Calculated properties

Q: What does HSE06-D3(BJ)//r2SCAN+rVV10 give for the reaction CH3* + H* → CH4(g) (recombinative desorption) at two top atoms that surface each other across a trough (Si-CH3 and Si-H) on otherwise hydrogen-covered silicon (110) surface (A = 1.25 nm² per surface cell) (remark: r2SCAN+rVV10 missed its lab check on barriers)?
A: The activation barrier from the start of the path is 2.97 eV and the ΔE‡_rev (adsorbed products) is 1.05 eV.

Q: What does r2SCAN+rVV10 give for the ligand transfer F* + Si(CH3)4 → CH3* + SiF(CH3)3, which hands CH3 to a top Al atom (originally bonded to 2 O and 2 F) on fluorinated α-Al₂O₃(0001) with 10.2 F/nm² (surface area of 1.37 nm² per cell) (remark: this method missed its lab check on barriers; a higher saddle may lie on the way; the starting site has a lower form)?
A: The activation energy Ea, referenced to the adsorbed state is 1.03 eV, the ΔETS (relative to the separated reactants) is 0.68 eV, the barrier for the reverse step, starting from the adsorbed products is 1.44 eV and the largest cumulative energy rise from any state to a later one on the reaction and desorption pathway is 1.03 eV.

Q: What does rev-vdW-DF2//r2SCAN+rVV10 give for the reaction C4H9S* → C4H8 + SH* at a full inhibitor layer of butanethiol (bound by BuSH → C4H9S* + H*; 0.7 per nm²) on dried amorphous SiO2, with strained, exposed Si and 1.4 free OH per nm² (1.45 nm² cell) (remark: r2SCAN+rVV10 missed its lab check on layers' densities and losses; one patch of a glass that a learned potential made; the slab has a lower form)?
A: The barrier height is 2.29 eV, the reaction energy ΔE, products in the adsorbed state is 0.84 eV, the ΔE_rxn to the separated products is 1.23 eV and the energy of desorption of the volatile product is 0.39 eV.

Q: What does HSE06-D3(BJ)//r2SCAN+rVV10 give for the reaction N-H* + SiH4 → N-SiH3* + H2 on a-Si₃N₄ with an areal density of 4.3 per nm² for NH₂ and 4.3 per nm² for NH (A = 1.16 nm² per cell) (remark: r2SCAN+rVV10 missed its lab check on barriers; its edge-sharing tetrahedra may be unusually reactive; one patch of a glass that a learned potential made; the saddle may be that of another motion; the slab has a lower form)?
A: The activation energy Ea referenced to the adsorbed state is 1.46 eV and the saddle-point energy relative to the isolated reactants is 0.98 eV.

Task: estimate the rev-vdW-DF2//r2SCAN+rVV10 result for the reaction Cl* + H* → HCl(g) (recombinative desorption) at an atom of a step's edge and a top atom bonded to it (C-Cl and Si-H) on 4H-SiC(0001) with bilayer-height steps and H termination away from the reaction site (A = 2.62 nm² per surface cell) (remark: r2SCAN+rVV10 missed its lab check on barriers; a higher saddle may lie on the way; a lower path may exist; other bonds change too; the saddle covers only part of the step; the surface rearranged as it relaxed).
Answer: forward activation energy 2.59 eV and max(Ej − Ei) over all states i and later states j of the reaction path, including the desorbed state 3.83 eV

Task: estimate the PBE0-D3(BJ) on r2SCAN+rVV10 geometries result for the reaction Si-O + H2O → Si-OH + H-O of one molecule with one Si-O bond in amorphous Al2SiO5 (at one 1.61 Å bond picked as typical, with the attacked Si bonded to 4 O, and the leaving O to 2 Si at an angle of 144° to the bond) (remark: barely checked against measurements; a learned potential made the glass; other bonds change too; probably about 0.2 eV too low, to judge by coupled cluster on molecules; the search is unsure in glasses with a metal; the highest of 2 saddles; includes the molecule's move from another atom, where it may react more easily; a higher saddle may lie on the way).
Answer: Ea (from the molecule's lowest state next to the bond) 2.67 eV

Q: What does rev-vdW-DF2//r2SCAN+rVV10 give for the reaction SiH2* → SiH* + H* (decomposition of an adsorbed fragment; the group's H moves to a surface Si atom that is bonded to its site) bridging neighbouring atoms of two dimers in one row (Ge and Ge) on clean Si(001)-(2×1) apart from the reaction site (A = 2.36 nm² per surface cell) (remark: r2SCAN+rVV10 missed its lab check on barriers; a state with two lone dangling bonds may have a lower, spin-polarized form)?
A: The forward activation energy is 0.73 eV and the activation energy for the back reaction is 0.78 eV.

Q: What does r2SCAN+rVV10 give for the etch step *WO2 + *F → WO2F(g) (the W is an adatom, and takes F from the terrace) on W(110) whose terrace holds 3.5 F atoms per nm² (surface area of 1.13 nm² per cell) (remark: not checked against measurements; a higher saddle may lie on the way)?
A: The barrier height is 0.99 eV and the barrier for the reverse step, starting from the adsorbed products is 1.17 eV.